DFT results

Crystal & Space group & Case & Method & Cohesive energy (E$_{c}$) [eV atom⁻¹] & experiment \\
\hline
ThSi2-type barium digermanide & No. 141 & - & r2SCAN meta-GGA & 3.85 & - \\
orthorhombic CuMg$_{2}$ & No. 70 & - & r2SCAN meta-GGA & 2.53 & - \\
C15 Co$_{2}$Sc & - & using the r²SCAN-relaxed structure & RPA & 4.42 & - \\
RbBi2 & Fd-3m & - & r2SCAN+rVV10 & 2.35 & - \\
cubic sodium chlorate & - & - & r2SCAN+rVV10 & 2.99 & - \\
antifluorite lithium selenide & No. 225 & using the r²SCAN-relaxed structure & diffusion Monte Carlo & 3.38 & cohesive energy 3.34 eV per atom (heats of formation) \\
ScNi2 & Fd-3m & - & r2SCAN meta-GGA & 4.93 & - \\
hexagonal SnMn$_{3}$ & No. 194 & - & r2SCAN meta-GGA & 3.27 & - \\
vysotskite (palladium sulfide) & - & using the r²SCAN-relaxed structure & RPA & 3.57 & cohesive energy 724 kJ/mol, or 3.75 eV per atom (heats of formation) \\
cubic calcium titanate & - & - & r2SCAN+rVV10 & 6.58 & - \\
olivine lithium iron phosphate & - & - & r2SCAN meta-GGA & 5.22 & - \\
Cr3Si-type trimolybdenum silicide & - & - & r2SCAN+rVV10 & 6.04 & - \\